DFT results

LiV2Mo4N8 (Cmcm) / PBEsol / volume per atom: 9 A^3/atom
Nb12MoSn3 (Pmmm) / r2SCAN / volume per atom: 18 A^3/atom
CsK2NaGe2Si2 (Pnma) / r2SCANh / calculated bandgap: 2.1 eV
Nb3Pd (Pm-3n), (100) surface / r2SCAN / work function Φ: 4.1 eV
SrCu2RhN3 (P4/nmm) / r2SCAN / calculated density: 5.19 g/cm3 / formation energy with respect to competing phases: 220 meV/atom / crystal binding energy relative to isolated atoms: 4.27 eV per atom / D(EF): 0.09 per eV per atom
tetragonal molybdenum nickel boride, (110) surface, no spin / r2SCAN / work function Φ: 4.4 eV
YMo2N5 (C2/c) / r2SCAN+rVV10 / ΔHf: -1.0 eV per atom
KZnC13NF4 (P1), no spin / r2SCAN+rVV10 / shear modulus: 55.8 GPa / elastic modulus: 137 GPa
SrNiAlSi2 (R-3m) / r2SCAN / calculated density: 4.07 g/cm3 / crystal binding energy relative to isolated atoms: 4.42 eV per atom / D(EF): 0.351 per eV per atom
PbAlF7 (Imma) / r2SCAN / compression modulus: 31 GPa
Sr4TaV3O12 (Im-3m), double counting: following, bands: r2scan, kelvin: 600 / r2SCAN+DMFT at 600 K, paramagnetic / energy gap from paramagnetic DMFT: 0.0 eV / largest dynamically screened local magnetic moment along a single axis in the paramagnetic phase (DMFT): 0.87 μB / highest DMFT-calculated instantaneous local moment along the quantization axis: 1.68 μB
Cu4Ti3O8 (R-3m) / r2SCAN / ΔHf: -2.1 eV per atom
InSiS (P2/m) / r2SCAN+rVV10 / calculated density: 4.50 g/cm3 / formation energy with respect to competing phases: 37 meV/atom / crystal binding energy relative to isolated atoms: 3.95 eV per atom
Mn2NbAl (Fm-3m), (210) surface / PBEsol / work function Φ: 4.1 eV
MgSi2Se5 (C2/c) / r2SCAN+rVV10 / volume per atom: 26 A^3/atom
Ti2WO6 (P-1) / r2SCAN+U / calculated density: 5.74 g/cm3 / formation energy with respect to competing phases: 54 meV/atom
Au6AlP3 (P-1) / r2SCAN+rVV10 / calculated density: 11.81 g/cm3 / formation energy with respect to competing phases: 163 meV/atom / crystal binding energy relative to isolated atoms: 3.76 eV per atom / D(EF): 0.24 per eV per atom
Bi2Sb2Se3 (R-3m) / r2SCAN+D4 / volume per atom: 31 A^3/atom
cesium silver indium chloride double perovskite / HSEsol / ΔHf: -1.6 eV per atom
Sn2IrO6 (P42/mnm) / r2SCAN+rVV10 / ΔHf: -1.6 eV per atom
NiFe3O5F (P21) / r2SCANh / band gap calculated with the r2SCANh hybrid functional: 2.84 eV / Eg,dir − Eg (r2SCANh): 0.06 eV
In3NbS6 (Imm2) / r2SCAN+rVV10 / volume per atom: 22 A^3/atom
Co3C2 (P-3m1) / r2SCAN / ΔHf: 0.1 eV per atom
HfMoMn4Al2 (P4/mmm) / r2SCAN / net spin moment: 1.4 μ_B/atom
Al4O5 (R-3m) / r2SCAN / net spin moment: 0.0 μ_B/atom
Mn2IrPd2Zn (P4/mmm) / r2SCAN / calculated density: 11.36 g/cm3 / formation energy with respect to competing phases: 127 meV/atom / crystal binding energy relative to isolated atoms: 4.29 eV per atom / D(EF): 0.40 per eV per atom
Lu3Cr2Si3 (Cmcm) / r2SCAN / calculated density: 7.89 g/cm3 / crystal binding energy relative to isolated atoms: 4.87 eV per atom / D(EF): 0.343 per eV per atom
PmP2O6Br (P-1) / r2SCAN+rVV10 / calculated density: 3.93 g/cm3 / formation energy with respect to competing phases: 23 meV/atom
Ta4P (Cmcm), no spin / r2SCAN+rVV10 / calculated bandgap: 0.0 eV
ScKr2F7 (P4mm) / r2SCAN / net spin moment: 0.0 μ_B/atom
Cs4LiMgFe2(CN)12 (R-3m), (11-20) surface / r2SCAN / work function Φ: 6.1 eV
CoPd3S (R-3c), (11-20) surface / r2SCAN / work function Φ: 5.0 eV